Simulation summary

We ran HSE06 with spin-orbit coupling on InAsO4 (indium(III) arsenate) (P2/c) and found that its direct–fundamental bandgap difference ΔEg in HSE06 with SOC is 0.12 eV. When SrIF (strontium fluoroiodide) (P4/nmm) is calculated with HSE06 with spin-orbit coupling, the direct–fundamental bandgap difference ΔEg in HSE06 with SOC is 0.00 eV.